| Compound | Case | Functional | Remark | Result |
|---|---|---|---|---|
| a-SiO$_{2}$ (4.1 OH/nm²) | reaction O-H* + SiH2Me2 → O-SiHMe2* + H2 (first ligand exchange), 1.45 nm² cell | rev-vdW-DF2//r2SCAN+rVV10 | r2SCAN+rVV10 missed its lab check on barriers; one patch of a glass that a learned potential made | E$_{a}$ (from the adsorbed state) 1.49 eV; ΔE‡ relative to separated reactants 0.88 eV; reverse barrier from the adsorbed products 2.20 eV; overall barrier height including desorption, max(E$_{j}$ − E$_{i}$) over all states i and later states j 1.49 eV |
| H-terminated Si(100)-(2×1), one H per surface dimer atom | reaction Si-H* + Ru(PhEt)(Et-chd) → Si-Ru(PhEt)(Et-chd·H)* (Ru(PhEt)(Et-chd) = (1-ethyl-1,4-cyclohexadiene)(ethylbenzene)ruthenium), 1.18 nm² cell | r2SCAN+rVV10 | this method missed its lab check on barriers; a lower path may exist; crowded by its periodic images | E$_{a}$ from the adsorbed state 1.37 eV; apparent barrier (transition state vs. separated reactants) 0.74 eV |